Relaxed structures from a DFT study of Mn on Al's site in Al4Sb3As (P-43m)

They can include metastable forms and reference structures, such as a clean host or a free molecule. Learned potentials proposed many of the starting structures, and made any amorphous part.

A periodic cell (Al23As6MnSb18, charge +4), relaxed in r2SCAN+rVV10 with forces of up to 0.14 eV/Å left:
48
Lattice="-6.0351 -6.0351 6.0351 -6.0351 6.0351 6.0351 -6.0351 0 -12.0703" pbc="T T T"
Sb -9.044 -0.023 -9.039
Al -7.477 1.415 -7.46
As -12.018 -6.008 -5.986
As -12.073 0.032 -6.028
As -6.029 0.008 -6.035
Sb -9.028 3.035 -6.042
Sb -9.199 -3.145 -5.88
Mn -10.665 -4.63 -4.641
Al -7.439 -1.411 -4.575
Al -10.647 1.477 -4.598
Al -4.633 1.447 -4.543
Sb -11.882 -3.156 -3.145
Sb -9.082 -0.001 -3.062
Sb -15.066 -0.03 -3.017
Sb -3.037 -0.007 -2.998
Sb -12.091 3.043 -2.994
Al -10.655 4.631 -1.456
Al -16.641 -1.436 -1.432
Al -10.584 -1.403 -1.398
Al -4.612 -1.443 -1.437
Al -13.501 1.41 -1.445
Al -7.463 1.437 -1.443
Sb -9.083 -3.084 0.003
As -12.055 0.011 0
As -6.045 -0.007 -0.005
Sb -9.017 3.061 -0.045
Al -13.498 -1.403 1.426
Al -7.462 -1.445 1.432
Al -1.45 -1.448 1.444
Al -10.562 1.459 1.4
Al -7.472 4.634 1.443
Al -4.626 1.433 1.466
Sb -15.204 0.183 2.895
Sb -6.035 -3.058 3.021
Sb -12.09 -2.978 3.04
Sb -9.048 -0.015 3.007
Sb -12.06 2.974 2.965
Sb -6.055 3.036 3.024
Al -7.476 -4.602 4.612
Al -10.602 -1.446 4.614
Al -4.661 -1.417 4.594
Al -13.44 1.464 4.636
Al -7.484 1.45 4.583
As -12.044 -0.009 6.042
Sb -9.071 3.019 6.03
Sb -9.046 -3.056 6.063
Al -7.446 -1.441 7.436
Al -10.603 1.432 7.476

A periodic cell (Al23As6MnSb18, charge +4, atomic moments summing to 3.7 μB), relaxed in r2SCAN+rVV10 with forces of up to 0.25 eV/Å left:
48
Lattice="-6.0351 -6.0351 6.0351 -6.0351 6.0351 6.0351 -6.0351 0 -12.0703" pbc="T T T"
Sb -9.064 -0.035 -9.029
Al -7.46 1.407 -7.486
Sb -9.035 3.017 -6.057
As -12.054 0.011 -6.035
As -6.038 0.001 -6.029
Sb -9.053 -3.053 -5.94
Mn -10.697 -4.702 -4.674
Al -13.463 -1.444 -4.633
Al -10.622 1.443 -4.588
Al -4.633 1.475 -4.593
Al -7.443 -1.411 -4.544
Sb -11.977 -3.052 -3.036
Sb -15.053 -0.043 -3.01
Sb -9.028 0.021 -3.007
Sb -3.045 0.008 -3.037
Sb -12.091 3.009 -3.024
Al -10.675 4.632 -1.457
Al -10.575 -1.399 -1.417
Al -4.6 -1.403 -1.423
Al -13.505 1.419 -1.423
Al -7.461 1.469 -1.431
Sb -9.032 -3.025 0.028
As -12.044 0.012 -0.003
As -6.032 0.018 -0.002
Sb -9.052 3.049 -0.034
Al -1.476 -1.456 1.433
Al -13.504 -1.39 1.402
Al -10.609 1.471 1.421
Al -7.486 4.621 1.439
Al -7.429 -1.407 1.451
Al -4.606 1.432 1.455
Sb -6.018 -3.054 3.014
Sb -12.097 -2.983 3.022
Sb -9.05 0.007 3.01
Sb -15.091 0.096 3.015
Sb -12.034 3.009 3.031
Sb -6.061 3.002 2.998
Al -7.504 -4.583 4.571
Al -4.631 -1.46 4.625
Al -10.624 -1.416 4.598
Al -7.453 1.437 4.596
Al -13.45 1.472 4.642
Al -4.621 4.586 4.575
Sb -9.061 -3.042 6.042
As -12.068 -0.024 6.043
Sb -9.084 2.965 6.022
As -6.104 5.993 5.981
Al -10.635 1.392 7.477

A periodic cell (Al23As6MnSb18, charge +2, atomic moments summing to 2.8 μB), relaxed in r2SCAN+rVV10 with forces of up to 0.22 eV/Å left:
48
Lattice="-6.0351 -6.0351 6.0351 -6.0351 6.0351 6.0351 -6.0351 0 -12.0703" pbc="T T T"
Sb -9.054 -0.033 -9.02
Al -7.478 1.417 -7.478
Sb -9.046 3.025 -6.052
Sb -9.054 -3.049 -5.956
As -12.07 0.025 -6.03
As -6.038 0.016 -6.019
Mn -10.697 -4.705 -4.68
Al -10.615 1.46 -4.576
Al -4.615 1.482 -4.578
Al -7.459 -1.423 -4.549
Sb -11.985 -3.059 -3.043
Sb -15.055 -0.037 -3.011
Sb -9.035 0.022 -3.01
Sb -3.053 0.001 -3.036
Sb -12.086 3.03 -3.006
Al -10.562 -1.428 -1.431
Al -4.588 -1.432 -1.434
Al -13.507 1.416 -1.443
Al -7.464 1.466 -1.434
Al -10.667 4.628 -1.449
Sb -9.034 -3.03 0.02
As -12.042 0.004 -0.012
As -6.032 0.003 -0.001
Sb -9.041 3.06 -0.028
Al -1.489 -1.473 1.449
Al -13.509 -1.414 1.401
Al -10.6 1.465 1.422
Al -7.482 4.618 1.449
Al -7.457 -1.431 1.454
Al -4.593 1.427 1.466
Sb -12.091 -2.973 3.031
Sb -6.026 -3.045 3.018
Sb -9.044 0.006 3.005
Sb -15.087 0.091 3.01
Sb -12.04 3.011 3.017
Sb -6.056 3.005 2.998
Al -7.522 -4.58 4.558
Al -4.637 -1.459 4.624
Al -10.608 -1.426 4.593
Al -13.452 1.473 4.637
Al -7.489 1.457 4.583
Al -4.595 4.573 4.562
Sb -9.06 -3.036 6.043
Sb -9.072 2.998 6.027
As -6.109 5.986 5.975
As -12.05 -0.009 6.052
Al -7.446 -1.458 7.443
Al -10.6 1.427 7.491

A periodic cell (Al23As6MnSb18, atomic moments summing to 3.8 μB), relaxed in r2SCAN+rVV10 with forces of up to 0.11 eV/Å left:
48
Lattice="-6.0351 -6.0351 6.0351 -6.0351 6.0351 6.0351 -6.0351 0 -12.0703" pbc="T T T"
Sb -9.054 -0.027 -9.018
Al -7.511 1.48 -7.467
Al -10.619 -1.496 -7.427
Sb -8.986 -3.077 -5.986
As -12.065 -0.018 -6.011
As -6.057 0.03 -6.035
Sb -9.081 3.043 -6.027
Mn -10.7 -4.662 -4.666
Al -13.49 -1.49 -4.557
Al -7.46 -1.441 -4.58
Al -10.616 1.447 -4.58
Al -4.602 1.473 -4.598
Sb -12.027 -3.058 -2.977
Sb -15.069 -0.02 -3.006
Sb -9.044 -0.002 -3.016
Sb -3.049 0.002 -3.046
Sb -12.067 3.041 -3.042
Al -13.48 1.45 -1.468
Al -7.479 1.459 -1.459
Al -10.661 4.654 -1.479
Al -10.604 -1.455 -1.439
Al -4.577 -1.442 -1.443
Sb -9.029 -3.004 0.023
As -12.035 0.017 -0.015
As -6.034 0.005 -0.007
Sb -9.056 3.063 -0.048
Al -1.478 -1.454 1.425
Al -13.515 -1.405 1.411
Al -10.602 1.474 1.433
Al -7.489 4.59 1.443
Al -7.459 -1.437 1.466
Al -4.583 1.421 1.458
Sb -12.085 -2.982 3.01
Sb -6.031 -3.029 3.037
Sb -9.046 0.011 3.016
Sb -15.046 0.087 3.018
Sb -12.042 3.029 3.021
Sb -6.049 2.994 2.996
Al -7.519 -4.607 4.561
Al -10.61 -1.446 4.595
Al -7.474 1.437 4.602
Al -13.467 1.482 4.628
Al -4.622 4.576 4.561
Sb -9.049 -3.03 6.044
Sb -9.07 2.996 6.038
As -6.106 5.982 5.964
As -12.057 -0.005 6.051
Al -10.611 1.433 7.506

A periodic cell (Al23As6MnSb18, charge -2, atomic moments summing to 4.1 μB), relaxed in r2SCAN+rVV10 with forces of up to 0.20 eV/Å left:
48
Lattice="-6.0351 -6.0351 6.0351 -6.0351 6.0351 6.0351 -6.0351 0 -12.0703" pbc="T T T"
Sb -9.03 0.014 -9.06
Al -10.584 -1.445 -7.474
Al -7.459 1.516 -7.507
As -6.033 0.023 -6.054
Sb -9.056 -3.004 -6.003
As -12.063 0.001 -6.028
Sb -9.044 3.033 -6.033
Mn -10.688 -4.675 -4.668
Al -7.473 -1.433 -4.613
Al -10.614 1.47 -4.592
Al -4.593 1.453 -4.611
Al -13.499 -1.455 -4.546
Sb -12.011 -3.007 -3.028
Sb -6.046 -3.002 -3.01
Sb -15.082 0.002 -2.985
Sb -9.047 0.007 -3.019
Sb -3.033 0.002 -3.043
Sb -12.059 3.031 -3.024
Al -4.578 -1.451 -1.455
Al -10.593 4.605 -1.454
Al -10.639 -1.425 -1.435
Al -7.48 1.437 -1.446
Al -13.522 1.509 -1.425
Sb -9.042 -3.002 -0.002
As -12.077 0.028 0.017
As -6.025 -0.016 -0.006
Sb -9.052 3.014 0.003
Al -4.569 1.43 1.429
Al -13.526 -1.425 1.485
Al -7.478 -1.443 1.455
Al -10.63 1.458 1.46
Al -7.482 4.58 1.454
Sb -12.061 -3.018 3.025
Sb -6.028 -3.012 3.031
Sb -15.081 0.036 3.034
Sb -9.049 0.004 3.021
Sb -6.032 2.982 2.994
Al -7.491 -4.605 4.578
Al -10.609 -1.445 4.598
Al -13.507 1.427 4.601
Al -7.469 1.438 4.6
Al -4.615 4.56 4.577
Sb -9.035 -3.012 6.041
Sb -9.079 2.98 6.039
As -6.111 5.967 5.965
As -12.059 -0.019 6.055
Al -10.628 1.419 7.514
Al -7.502 4.562 7.456

A periodic cell (Al23As6MnSb18, charge -1, atomic moments summing to 4.3 μB), relaxed in r2SCAN+rVV10 with forces of up to 0.10 eV/Å left:
48
Lattice="-6.0351 -6.0351 6.0351 -6.0351 6.0351 6.0351 -6.0351 0 -12.0703" pbc="T T T"
Sb -9.034 0.007 -9.065
Al -10.582 -1.44 -7.472
Al -7.47 1.493 -7.5
As -6.028 0.021 -6.054
Sb -9.043 -2.995 -6.009
As -12.065 -0.001 -6.031
Sb -9.055 3.027 -6.029
Mn -10.668 -4.65 -4.645
Al -7.473 -1.427 -4.611
Al -10.618 1.455 -4.584
Al -4.586 1.455 -4.609
Al -13.5 -1.444 -4.547
Sb -12.031 -2.999 -3.01
Sb -6.044 -3.008 -3.015
Sb -15.088 0.007 -2.996
Sb -9.046 0.005 -3.013
Sb -3.03 -0.001 -3.041
Sb -12.065 3.026 -3.022
Al -4.582 -1.455 -1.455
Al -10.599 4.601 -1.459
Al -10.639 -1.426 -1.435
Al -13.524 1.49 -1.429
Al -7.479 1.452 -1.45
Sb -9.042 -3.002 -0.003
As -12.079 0.018 0.018
As -6.029 -0.005 -0.007
Sb -9.059 3.009 0.003
Al -4.573 1.436 1.432
Al -7.485 4.574 1.445
Al -13.528 -1.433 1.478
Al -7.472 -1.45 1.456
Al -10.628 1.452 1.462
Sb -12.058 -3.02 3.017
Sb -6.028 -3.012 3.036
Sb -15.072 0.02 3.038
Sb -9.05 -0.001 3.023
Sb -6.033 2.991 2.995
Al -7.49 -4.614 4.574
Al -10.611 -1.456 4.598
Al -13.511 1.434 4.597
Al -7.476 1.444 4.595
Al -4.61 4.569 4.576
Sb -9.031 -3.016 6.042
As -12.063 -0.009 6.049
Sb -9.075 2.993 6.038
As -6.093 5.972 5.973
Al -10.63 1.435 7.504
Al -7.492 4.57 7.457

A periodic cell (Al23As6MnSb18, charge +1, atomic moments summing to 3.3 μB), relaxed in r2SCAN+rVV10 with forces of up to 0.14 eV/Å left:
48
Lattice="-6.0351 -6.0351 6.0351 -6.0351 6.0351 6.0351 -6.0351 0 -12.0703" pbc="T T T"
Sb -9.053 -0.038 -9.027
Al -7.475 1.424 -7.487
Sb -9.048 3.03 -6.057
Sb -9.034 -3.026 -5.953
As -12.07 0.024 -6.026
As -6.033 0.024 -6.027
Mn -10.71 -4.685 -4.696
Al -7.445 -1.417 -4.552
Al -10.609 1.457 -4.577
Al -4.601 1.488 -4.584
Sb -11.987 -3.026 -3.021
Sb -15.063 -0.036 -3
Sb -9.028 0.027 -3.009
Sb -3.057 -0.001 -3.043
Sb -12.088 3.03 -3.013
Al -10.663 4.627 -1.464
Al -10.56 -1.431 -1.429
Al -4.586 -1.439 -1.439
Al -13.501 1.418 -1.432
Al -7.466 1.47 -1.438
Sb -9.022 -3.011 0.025
As -12.034 0.007 -0.004
As -6.033 0.002 0
Sb -9.046 3.065 -0.035
Al -13.514 -1.418 1.403
Al -10.592 1.471 1.436
Al -7.489 4.605 1.444
Al -7.453 -1.441 1.467
Al -4.59 1.428 1.464
Sb -12.09 -2.969 3.025
Sb -6.03 -3.048 3.037
Sb -9.042 0.001 3.011
Sb -15.084 0.093 3.007
Sb -12.041 3.019 3.019
Sb -6.057 3.003 2.992
Al -7.527 -4.613 4.561
Al -4.63 -1.468 4.632
Al -10.608 -1.437 4.596
Al -13.469 1.477 4.624
Al -7.49 1.452 4.582
Al -4.615 4.558 4.561
Sb -9.053 -3.035 6.042
As -12.059 -0.006 6.047
Sb -9.082 2.99 6.029
As -6.113 5.971 5.98
Al -7.451 -1.465 7.45
Al -10.608 1.423 7.497
Al -7.526 4.548 7.468

A periodic cell (Al47As12MnSb36, atomic moments summing to 3.8 μB), relaxed in r2SCAN+rVV10:
96
Lattice="6.0351 12.0703 6.0351 6.0351 6.0351 -12.0703 -6.0351 12.0703 -6.0351" pbc="T T T"
Sb 0.002 15.093 -15.094
Al 1.483 16.658 -13.547
Sb 3.032 9.043 -12.073
As 0.002 12.066 -12.071
Sb -3.013 15.083 -12.069
Sb 3.014 15.081 -12.065
As 0.03 18.089 -12.078
Sb 3.031 21.116 -12.065
Al 4.598 10.616 -10.62
Al 1.443 13.503 -10.614
Al -1.434 16.649 -10.629
Al 4.597 16.649 -10.628
Al 1.459 19.548 -10.624
Al 4.594 22.692 -10.62
Sb 0.005 9.046 -9.051
Sb 6.089 9.091 -9.066
Sb 6.036 15.07 -9.053
Sb 3.026 18.092 -9.054
Sb 6.042 21.118 -9.05
Sb 3.022 24.137 -9.05
Sb 3.016 12.059 -9.046
Sb -0.018 15.07 -9.029
Sb 0.01 21.113 -9.049
Al 4.638 7.459 -7.519
Al 1.448 10.612 -7.476
Al 7.491 10.633 -7.46
Al 4.592 13.506 -7.482
Al 1.455 16.644 -7.485
Al 7.478 16.648 -7.488
Al 4.592 19.548 -7.485
Al 1.453 22.689 -7.479
Al 7.49 22.686 -7.477
Al 4.594 25.591 -7.486
Al -1.473 13.487 -7.438
Sb 3.049 9.033 -6.059
As 0.003 6.029 -6.033
Sb -3.02 9.056 -6.036
As 0.002 12.05 -6.01
As 6.031 12.065 -6.017
Sb -3.015 15.122 -5.985
Sb 3.026 15.079 -6.031
Sb 9.033 15.059 -6.042
As 0.023 18.1 -6.041
As 6.038 18.098 -6.035
Sb 3.031 21.122 -6.033
Al 1.466 7.463 -4.594
Al -1.461 10.614 -4.557
Al 4.59 10.608 -4.584
Mn -4.647 13.455 -4.65
Al 1.454 13.513 -4.583
Al 7.476 13.51 -4.579
Al 10.61 16.629 -4.624
Al -1.417 16.669 -4.576
Al 4.594 16.654 -4.585
Al 1.461 19.546 -4.596
Al 7.489 19.551 -4.592
Al 4.59 22.698 -4.579
Sb -0.001 3.006 -3.004
Sb -3.015 6.028 -3.015
Sb 3.032 6.018 -3.017
Sb 0.016 9.035 -3.023
Sb -3.01 12.11 -3.029
Sb 3.021 12.056 -3.012
Sb 0.014 15.08 -3.005
Sb 6.04 15.087 -3.008
Sb -3.007 18.1 -3.009
Sb 3.025 18.103 -3.014
Sb 9.069 18.096 -3.033
Sb -0.005 21.092 -3.04
Sb 3.005 24.13 -3.004
Al 1.414 22.662 -1.463
Al 1.451 4.574 -1.435
Al -1.445 7.475 -1.447
Al 4.595 7.47 -1.446
Al 1.448 10.612 -1.444
Al -1.442 13.495 -1.447
Al 4.59 13.513 -1.445
Al 1.457 16.657 -1.442
Al 7.493 16.664 -1.448
Al -1.444 19.544 -1.446
Al 4.588 19.556 -1.442
As 0.002 6.032 -0.001
Sb 3.023 9.035 -0.003
As 0.007 12.062 0.002
As 6.04 12.064 0.002
Sb 3.025 15.082 0.007
As 0.01 18.102 0.007
Al 1.455 7.469 1.45
Al 4.586 10.613 1.441
Al 1.442 13.512 1.438
Al 1.453 19.557 1.45
Al 7.483 13.517 1.452
Al 4.596 16.651 1.455
Sb 2.997 12.054 2.995
Al 4.568 13.478 4.567
As 5.979 12.011 5.973

A periodic cell (Al47As12MnSb36, charge -1, atomic moments summing to 4.3 μB), relaxed in r2SCAN+rVV10:
96
Lattice="6.0351 12.0703 6.0351 6.0351 6.0351 -12.0703 -6.0351 12.0703 -6.0351" pbc="T T T"
Sb 0 15.098 -15.091
Al 1.476 16.676 -13.535
Sb 3.034 9.044 -12.068
Sb 3.017 15.079 -12.075
As 0.002 18.107 -12.085
Sb 3.021 21.125 -12.074
Al 4.604 10.608 -10.59
Al 1.451 13.519 -10.627
Al -1.441 16.665 -10.632
Al 4.587 16.654 -10.631
Al 1.447 19.556 -10.635
Al 4.585 22.693 -10.624
Sb 3.032 6.033 -9.057
Sb 3.006 12.067 -9.053
Sb 0.002 15.082 -9.067
Sb 6.029 15.077 -9.054
Sb 3.021 18.105 -9.06
Sb 6.04 21.122 -9.053
Sb 3.017 24.141 -9.051
Sb 6.063 9.056 -9.041
Sb -3.022 12.068 -9.039
Al 4.6 7.515 -7.498
Al 1.438 10.629 -7.477
Al 7.46 10.626 -7.479
Al 4.578 13.513 -7.482
Al -1.462 13.55 -7.472
Al 1.447 16.654 -7.497
Al 7.478 16.651 -7.489
Al 4.59 19.554 -7.488
Al 1.447 22.693 -7.484
Al 7.492 22.686 -7.476
Al 4.594 25.595 -7.488
Sb 3.006 9.048 -6.035
Sb -3.021 9.063 -6.036
As -0.015 12.072 -6.033
As 6.023 12.071 -6.021
Sb -3.005 15.093 -6.01
Sb 3.014 15.087 -6.034
Sb 9.028 15.061 -6.037
As 0.014 18.106 -6.048
As 6.037 18.103 -6.036
Sb 3.026 21.126 -6.036
As 6.037 24.137 -6.037
Sb 3.018 27.154 -6.035
Al 1.445 7.485 -4.587
Al -1.465 10.641 -4.559
Al 4.574 10.62 -4.588
Mn -4.645 13.469 -4.647
Al 1.435 13.521 -4.589
Al 7.466 13.513 -4.582
Al 10.606 16.642 -4.623
Al -1.443 16.661 -4.612
Al 4.587 16.658 -4.589
Al 1.454 19.548 -4.606
Al 7.49 19.554 -4.588
Al 4.586 22.703 -4.581
Sb 0.002 3.009 -3.003
Sb 3.017 6.033 -3.029
Sb -0.004 9.043 -3.019
Sb 6.036 9.052 -3.021
Sb -3.016 12.098 -3.016
Sb 3.01 12.07 -3.014
Sb -0.004 15.09 -3.015
Sb 6.035 15.09 -3.01
Sb -3.017 18.091 -3.017
Sb 3.019 18.105 -3.018
Sb -0.002 21.095 -3.042
Sb 6.035 21.119 -3.017
Al 4.588 7.478 -1.457
Al -1.453 13.5 -1.453
Al 1.445 16.658 -1.451
Al 7.49 16.668 -1.451
Al -1.456 19.548 -1.456
Al 1.413 22.677 -1.465
Al 1.48 4.573 -1.433
Al -1.442 7.474 -1.443
Al 1.439 10.618 -1.449
Al 4.582 13.519 -1.447
Al 4.582 19.56 -1.442
As 0.003 6.017 0.003
Sb 3.017 9.043 -0.006
As 0.001 12.069 0.001
As 6.034 12.068 0.001
Sb 3.017 15.087 0.004
As 0 18.106 0.001
As 6.033 18.103 0.001
Al 1.448 7.472 1.447
Al 4.582 10.616 1.442
Al 1.44 13.513 1.439
Al 1.447 19.563 1.447
Al 7.483 13.518 1.454
Al 4.595 16.651 1.455
Sb 2.998 12.062 2.998
Sb 3.017 18.102 3.016
Al 4.575 13.482 4.574
As 5.972 12.001 5.972

A periodic cell (Al47As12MnSb36, charge +1, atomic moments summing to 3.3 μB), relaxed in r2SCAN+rVV10:
96
Lattice="6.0351 12.0703 6.0351 6.0351 6.0351 -12.0703 -6.0351 12.0703 -6.0351" pbc="T T T"
Al 1.431 16.688 -13.538
Sb 3.006 15.111 -12.09
As 0.001 18.104 -12.059
Sb 3.029 21.114 -12.057
Al 4.605 10.596 -10.635
Al 1.448 13.506 -10.629
Al -1.453 16.644 -10.622
Al 4.584 16.658 -10.623
Al 1.448 19.553 -10.615
Al 4.596 22.696 -10.614
Al 7.484 25.593 -10.618
Sb 3.026 12.056 -9.054
Sb 6.023 15.076 -9.056
Sb 3.017 18.101 -9.051
Sb 9.016 18.085 -9.087
Sb 3.017 24.139 -9.053
Sb 9.051 24.136 -9.05
Sb 6.027 27.174 -9.068
Sb 6.079 9.048 -9.045
Sb -0.002 15.081 -9.042
Sb 0.002 21.118 -9.047
Sb 6.037 21.12 -9.048
Al 4.599 7.453 -7.495
Al 1.45 10.608 -7.489
Al 7.502 10.626 -7.46
Al -1.455 13.488 -7.472
Al 4.588 13.508 -7.483
Al 1.451 16.651 -7.479
Al 7.465 16.657 -7.488
Al 10.568 19.537 -7.534
Al 4.585 19.552 -7.482
Al 1.447 22.693 -7.478
Al 7.479 22.693 -7.477
Al 4.59 25.593 -7.487
Sb 9.03 15.07 -6.052
As 11.982 18.082 -6.119
Sb 3.031 9.043 -6.04
As 0.014 12.068 -6.036
As 6.03 12.064 -6.028
Sb -3.005 15.08 -5.988
Sb 3.023 15.085 -6.033
As 0.008 18.101 -6.037
As 6.03 18.104 -6.034
Sb 3.02 21.123 -6.035
Sb 9.048 21.115 -6.039
As 6.03 24.141 -6.036
Mn -4.664 13.431 -4.663
Al 1.444 7.466 -4.587
Al -1.46 10.648 -4.605
Al 4.591 10.613 -4.586
Al 1.457 13.517 -4.588
Al 7.476 13.512 -4.583
Al 10.598 16.65 -4.617
Al -1.421 16.663 -4.565
Al 4.591 16.658 -4.586
Al 1.454 19.549 -4.591
Al 7.475 19.551 -4.591
Al 4.587 22.693 -4.587
Sb 3.019 6.019 -3.006
Sb -0.014 9.07 -3.03
Sb 3.019 12.064 -3.019
Sb -3.015 12.157 -3.023
Sb 0.017 15.078 -3.005
Sb 6.032 15.085 -3.014
Sb 3.017 18.105 -3.015
Sb 9.048 18.099 -3.026
Sb -0.017 21.107 -3.038
Sb 6.03 21.119 -3.015
Sb 3.007 24.136 -3.018
Al 1.448 10.622 -1.451
Al 1.417 22.686 -1.468
Al 1.436 4.558 -1.425
Al -1.45 7.482 -1.45
Al 4.589 7.474 -1.445
Al -1.415 13.51 -1.416
Al 4.586 13.515 -1.448
Al 1.457 16.661 -1.437
Al 7.479 16.656 -1.447
Al -1.444 19.549 -1.444
Al 4.583 19.558 -1.441
As -0.002 6.035 -0.001
Sb 3.014 9.041 -0.011
As 0.011 12.056 0.011
As 6.035 12.069 -0.003
Sb 3.022 15.084 0.004
Sb 9.052 15.084 -0.004
As 0.004 18.105 0.006
As 6.032 18.104 0
Sb 3 21.138 -0.004
Al 1.447 7.482 1.447
Al 4.581 10.622 1.433
Al 1.437 13.522 1.439
Al 7.478 13.518 1.443
Al 4.59 16.658 1.45
Sb 3.017 6.033 3.019
Sb 6.03 15.08 3.018

A periodic cell (Al23As6MnSb18, charge +1, net moment 3 μB), relaxed in HSE06:
48
Lattice="-6.0351 -6.0351 6.0351 -6.0351 6.0351 6.0351 -6.0351 0 -12.0703" pbc="T T T"
Sb -9.05 -0.035 -9.033
Al -7.481 1.427 -7.484
Sb -9.049 3.033 -6.053
Sb -9.004 -2.99 -5.978
As -12.069 0.025 -6.026
As -6.029 0.029 -6.029
Mn -10.722 -4.694 -4.703
Al -10.608 1.463 -4.576
Al -4.592 1.488 -4.584
Al -7.438 -1.411 -4.547
Sb -12.01 -2.987 -2.984
Sb -15.066 -0.036 -2.997
Sb -9.033 0.026 -3.011
Sb -3.059 -0.004 -3.046
Sb -12.087 3.03 -3.015
Al -10.663 4.618 -1.457
Al -10.558 -1.421 -1.416
Al -4.585 -1.442 -1.441
Al -13.5 1.421 -1.436
Al -7.47 1.471 -1.444
Sb -9.023 -3.013 0.022
As -12.036 0.017 0.006
As -6.034 0.003 -0.002
Sb -9.049 3.056 -0.031
Al -13.509 -1.424 1.406
Al -10.591 1.475 1.45
Al -7.493 4.6 1.444
Al -7.457 -1.445 1.465
Al -4.587 1.431 1.457
Sb -12.083 -2.975 3.023
Sb -6.035 -3.046 3.034
Sb -9.04 0.001 3.014
Sb -15.051 0.069 3.043
Sb -12.046 3.019 3.023
Sb -6.058 2.995 2.982
Al -4.617 4.543 4.549
Al -7.533 -4.612 4.551
Al -4.633 -1.464 4.621
Al -10.607 -1.439 4.594
Al -13.46 1.478 4.634
Al -7.491 1.457 4.581
As -6.138 5.941 5.947
Sb -9.052 -3.034 6.035
Sb -9.087 2.986 6.027
As -12.052 -0.009 6.057
Al -7.459 -1.462 7.448
Al -10.606 1.429 7.503
Al -7.532 4.538 7.465

A periodic cell (Al23As6MnSb18, net moment 4 μB), relaxed in HSE06:
48
Lattice="-6.0351 -6.0351 6.0351 -6.0351 6.0351 6.0351 -6.0351 0 -12.0703" pbc="T T T"
Sb -9.054 -0.021 -9.028
Al -7.516 1.483 -7.469
Al -10.612 -1.492 -7.431
Sb -8.961 -3.055 -5.997
As -12.066 -0.018 -6.011
As -6.051 0.037 -6.038
Sb -9.085 3.041 -6.028
Mn -10.709 -4.658 -4.666
Al -7.454 -1.434 -4.578
Al -10.614 1.449 -4.579
Al -4.592 1.475 -4.598
Al -13.496 -1.485 -4.55
Sb -12.047 -3.036 -2.96
Sb -6.013 -3.003 -3.012
Sb -15.078 -0.014 -3.004
Sb -9.046 -0.006 -3.017
Sb -3.05 -0.002 -3.048
Sb -12.068 3.04 -3.044
Al -13.481 1.45 -1.47
Al -7.484 1.462 -1.464
Al -10.661 4.645 -1.477
Al -10.609 -1.451 -1.438
Al -4.576 -1.446 -1.443
Sb -9.032 -3 0.016
As -12.036 0.023 -0.006
As -6.038 0.005 -0.009
Sb -9.057 3.059 -0.042
Al -1.486 -1.464 1.424
Al -13.511 -1.419 1.408
Al -4.581 1.426 1.45
Al -10.603 1.478 1.445
Al -7.489 4.587 1.445
Al -7.463 -1.443 1.467
Sb -12.079 -2.986 3.009
Sb -6.032 -3.026 3.041
Sb -9.044 0.011 3.016
Sb -15.012 0.061 3.042
Sb -6.048 2.989 2.989
Al -7.525 -4.605 4.555
Al -10.605 -1.45 4.593
Al -7.474 1.44 4.599
Al -13.461 1.486 4.636
Al -4.624 4.567 4.554
As -6.127 5.962 5.946
Sb -9.043 -3.026 6.045
Sb -9.073 2.99 6.037
As -12.051 -0.007 6.055
Al -10.613 1.44 7.511

A periodic cell (Al23As6MnSb18, charge -1, net moment 5 μB), relaxed in HSE06:
48
Lattice="-6.0351 -6.0351 6.0351 -6.0351 6.0351 6.0351 -6.0351 0 -12.0703" pbc="T T T"
Al -10.576 -1.44 -7.479
Al -7.474 1.499 -7.499
As -6.023 0.024 -6.057
Sb -9.029 -2.98 -6.02
As -12.062 -0.004 -6.031
Sb -9.056 3.028 -6.027
Mn -10.669 -4.644 -4.64
Al -7.47 -1.425 -4.612
Al -10.615 1.457 -4.584
Al -4.578 1.457 -4.61
Al -13.507 -1.443 -4.545
Sb -12.047 -2.98 -2.996
Sb -6.049 -3.007 -3.013
Sb -15.089 0.013 -2.994
Sb -9.049 -0.002 -3.016
Sb -3.031 -0.004 -3.044
Sb -12.062 3.027 -3.026
Al -4.582 -1.459 -1.457
Al -7.484 1.453 -1.454
Al -10.593 4.593 -1.456
Al -10.64 -1.425 -1.431
Al -13.522 1.497 -1.433
Sb -9.04 -3.002 -0.006
As -12.081 0.022 0.023
As -6.032 -0.004 -0.009
Sb -9.061 3.001 0.011
Al -4.57 1.442 1.426
Al -7.485 4.569 1.447
Al -7.475 -1.453 1.457
Al -13.525 -1.441 1.482
Al -10.629 1.453 1.472
Sb -12.053 -3.027 3.015
Sb -6.03 -3.008 3.038
Sb -15.059 0.005 3.05
Sb -9.049 -0.004 3.026
Sb -3 0.017 3.002
Sb -6.031 2.986 2.993
Al -7.497 -4.612 4.567
Al -10.611 -1.46 4.596
Al -13.51 1.433 4.598
Al -7.477 1.444 4.594
Al -4.607 4.563 4.569
Sb -9.027 -3.012 6.038
Sb -9.075 2.99 6.037
As -6.108 5.958 5.958
As -12.059 -0.008 6.054
Al -10.629 1.441 7.51
Al -7.5 4.565 7.458
